Computed values

bcc W Σ5 (310)[001] symmetrical tilt grain boundary containing C, interstitial, 1.26 solute atoms per nm²
functional: LAK + Landauer transport
remark: the same calculation in r2SCAN missed its lab check on pure metals' clean boundaries; may not be converged
impurity-induced excess boundary resistance (resistance × area): 0.010 fΩ m²
Sharvin-corrected specific resistance: 1.29 fΩ m²
R̄: 49.7 %
area-normalized Landauer conductance: 0.3850 ×10¹⁵ S/m²

Ag at the Σ7(321)[-111] symmetric tilt GB in fcc Ir, substituting for Ir, 1.21 solute atoms per nm²
functional: LAK + Landauer transport
remark: the same calculation in r2SCAN missed its lab check on pure metals' clean boundaries; may not be converged
impurity-induced excess boundary resistance (resistance × area): -0.015 fΩ m²
Sharvin-corrected specific resistance: 0.802 fΩ m²
R̄: 61.2 %
area-normalized Landauer conductance: 0.7639 ×10¹⁵ S/m²

Mn substituting for Al at the Σ5 (310)[001] symmetric tilt grain boundary in θ-CuAl2, 2.2 solute atoms per nm²
functional: r2SCAN + Landauer transport
remark: this method missed its lab check on pure metals' clean boundaries; may include another fault beside the boundary; what a magnetic solute adds depends strongly on the functional; may not be converged
impurity-induced excess boundary resistance (resistance × area): 0.136 fΩ m²
Sharvin-corrected specific resistance: 0.638 fΩ m²
R̄: 37.1 %
area-normalized Landauer conductance: 0.5817 ×10¹⁵ S/m²

Ag at the Σ = 9 (221)[1-10] symmetric tilt grain boundary in fcc Rh, substituting for Rh, 4.62 solute atoms per nm²
functional: r2SCAN + Landauer transport
remark: this method missed its lab check on pure metals' clean boundaries; may not be converged
impurity-induced excess boundary resistance (resistance × area): 0.15 fΩ m²
Sharvin-corrected specific resistance: 0.554 fΩ m²
R̄: 55.5 %
area-normalized Landauer conductance: 1.002 ×10¹⁵ S/m²

tungsten incorporated on the aluminum sublattice at the Σ5 (210) symmetric tilt grain boundary about [001] in CsCl-type RuAl, 2.51 solute atoms per nm²
functional: r2SCAN + Landauer transport
remark: this method missed its lab check on pure metals' clean boundaries; the solute hardly binds there; the solute's site lies off the boundary plane; may not be converged
impurity-induced excess boundary resistance (resistance × area): 0.53 fΩ m²
Sharvin-corrected specific resistance: 2.33 fΩ m²
R̄: 75.7 %
area-normalized Landauer conductance: 0.3245 ×10¹⁵ S/m²

Mg at the Σ11(113)[1-10] STGB in bcc Mo, substituting for Mo, 3.04 solute atoms per nm²
functional: PBEsol + Landauer transport
remark: the same calculation in r2SCAN missed its lab check on pure metals' clean boundaries; may not be converged
impurity-induced excess boundary resistance (resistance × area): 0.182 fΩ m²
Sharvin-corrected specific resistance: 0.998 fΩ m²
R̄: 55.7 %
area-normalized Landauer conductance: 0.5576 ×10¹⁵ S/m²

Ti_Sc at the Σ3 (112)[1-10] STGB in L1₂ Al3Sc, 0.61 solute atoms per nm²
functional: PBEsol + Landauer transport
remark: the same calculation in r2SCAN missed its lab check on pure metals' clean boundaries; may not be converged
impurity-induced excess boundary resistance (resistance × area): 0.020 fΩ m²
Sharvin-corrected specific resistance: 1.76 fΩ m²
R̄: 49.8 %
area-normalized Landauer conductance: 0.2832 ×10¹⁵ S/m²